SrPdSi3 (I4mm) was studied in GGA-PBEsol, where its mean density of states in a window of roughly ±0.2 eV centred on EF equals 0.324 states/eV per atom, its shear modulus (VRH average) equals 47.02 GPa, its E_Hill equals 121.5 GPa, its elastic stiffness constant C11 equals 143.9 GPa, its elastic stiffness constant C12 equals 65.04 GPa and its elastic stiffness constant C13 equals 75.49 GPa.
Within HSE, cubic PdPtScY (F-43m) is found to have a mean density of states in a window of roughly ±0.2 eV centred on EF of 0.504 states/eV per atom, an average Fermi velocity of 7.971 10⁵ m/s, a shear modulus (VRH average) of 27.35 GPa, an E_Hill of 76.09 GPa, an elastic stiffness constant C11 of 165.6 GPa and an elastic stiffness constant C12 of 91.87 GPa.